{"formula": "orthorhombic ruthenium diboride", "case": "(100)-oriented surface, 8.5 Å thick", "xc": "r²SCAN", "surface energy σ [J m⁻²]": 2.69}
{"formula": "rock-salt HfC", "sg": "Fm-3m", "case": "(110) surface, 19.4 Å film", "xc": "LDA", "surface energy σ [J m⁻²]": 4.11, "lab value": "HfC (phase not stated): mean surface energy 2.13 J/m² (1723 K, multiphase equilibrium)"}
{"formula": "Na2LiGaAs2", "sg": "#64", "case": "(110)-oriented surface, 13.9 Å thick", "xc": "MACE-MPA-0 (machine-learned potential)", "surface energy σ [J m⁻²]": 0.51}
{"formula": "CrSn2", "sg": "#181", "case": "(0001)-oriented surface, 12.4 Å thick", "xc": "LDA", "remark": "doubtful: it includes the strain energy of another functional's geometry", "surface energy σ [J m⁻²]": 0.75}
{"formula": "GaAl", "sg": "C2/m", "case": "(100) surface, 9.5 Å film", "xc": "LDA", "remark": "doubtful: it includes the strain energy of another functional's geometry", "surface energy σ [J m⁻²]": 0.79}
{"formula": "Ni3Sn2Sb2", "sg": "#12", "case": "(001)-oriented surface, 5.1 Å thick", "xc": "PBEsol", "surface energy σ [J m⁻²]": 0.80}
{"formula": "pyrite-type silicon diphosphide", "sg": "#205", "case": "(001)-oriented surface, 11.4 Å thick", "xc": "r²SCAN", "remark": "doubtful: it includes the strain energy of another functional's geometry", "surface energy σ [J m⁻²]": 0.59}
{"formula": "Li2AgBr3", "sg": "C2/m", "case": "(010) surface, 6.0 Å film", "xc": "PBE", "surface energy σ [J m⁻²]": 0.23}
{"formula": "ZrTiSi2", "sg": "Pmn21", "case": "(100) surface, 3.7 Å film", "xc": "r²SCAN", "remark": "doubtful: it includes the strain energy of another functional's geometry", "surface energy σ [J m⁻²]": 1.96}
{"formula": "BaAgBi", "sg": "#194", "case": "(11-20)-oriented surface, 9.8 Å thick", "xc": "r²SCAN", "surface energy σ [J m⁻²]": 0.64}
{"formula": "TiNi2AuZn2", "sg": "#99", "case": "(110)-oriented surface, 6.3 Å thick", "xc": "r2SCAN+rVV10", "remark": "doubtful: it includes the strain energy of another functional's geometry", "surface energy σ [J m⁻²]": 1.80}
{"formula": "Zn3Ge", "sg": "#139", "case": "(100)-oriented surface, 6.0 Å thick", "xc": "PBE", "surface energy σ [J m⁻²]": 0.65}
{"formula": "Ga5AlP6", "sg": "#8", "case": "(010)-oriented surface, 17.3 Å thick", "xc": "PBE", "remark": "doubtful: it includes the strain energy of another functional's geometry", "surface energy σ [J m⁻²]": 0.74}
{"formula": "CuPt-type PtAg", "case": "(11-20)-oriented surface, 6.9 Å thick", "xc": "PBE", "remark": "doubtful: it includes the strain energy of another functional's geometry", "surface energy σ [J m⁻²]": 1.62}
{"formula": "Cd2Hg3SeTe4", "sg": "#44", "case": "(100)-oriented surface, 9.1 Å thick", "xc": "PBE", "surface energy σ [J m⁻²]": 0.13}
{"formula": "CaAg", "sg": "#63", "case": "(001)-oriented surface, 4.7 Å thick", "xc": "r2SCAN+rVV10", "remark": "doubtful: it includes the strain energy of another functional's geometry", "surface energy σ [J m⁻²]": 0.82}